Simulation summary

We ran HSE03 on the (001) surface of Nb2Sn3 (Cmce, No. 64) (10.6 Å film) and found that its calculated band gap Eg is 0.00 eV. We ran HSE06 on a film with its surfaces parallel to the (0001) planes of Sc4Ir2Si (about 15 Å thick (on the ordered crystal's own axes), with Ti for the outermost Sc) and found that its calculated band gap Eg is 0.00 eV. When the (010) surface of BaAs3 (P21/c, No. 14) (15.7 Å film) is calculated with EV93, the calculated band gap Eg is 0.00 eV. When the (100) surface of ZrAuCu (I4mm, No. 107) (6.8 Å film) is calculated with HSE06, the calculated band gap Eg is 0.00 eV. When Na2TiF6 (P-31m, No. 162) is calculated with r2SCAN, the calculated band gap Eg is 5.72 eV. We ran BEEF-vdW on MnPd2Au3Ni6 (Pmm2, No. 25) and found that its calculated band gap Eg is 0.00 eV. When the (110) surface of Ti4Nb3 (I4/mmm, No. 139) (11.5 Å film) is calculated with HISS, the calculated band gap Eg is 0.00 eV. When an isolated sheet of TaWReS6 (Cm, No. 8) (2 layers) is calculated with HSE06+D3(BJ), the calculated band gap Eg is 1.41 eV.